First-principles data

AgAuPdSn (space group No. 216), (110) surface plane, 13.8 Å film by PBEsol => workfunction 4.62 eV